Simulation summary

crystal	space group	system	functional	result
Ga₃AlP₄	P4̄3m	point defect Nb(Ga), an ordered alloy	DD-RSH-CAM	closest niobium–phosphorus distance, charge state +2 2.39 Å; Nb displacement from the ideal lattice site, charge state +2 0.03 Å; closest niobium–phosphorus distance, charge state +1 2.42 Å; Nb displacement from the ideal lattice site, charge state +1 0.02 Å; closest niobium–phosphorus distance, charge state 0 2.43 Å; Nb displacement from the ideal lattice site, charge state 0 0.01 Å
InAlP₂	P4̄m2	point defect Nb(In)	DD-RSH-CAM	closest niobium–phosphorus distance, charge state -1 2.47 Å; Nb displacement from the ideal lattice site, charge state -1 0.02 Å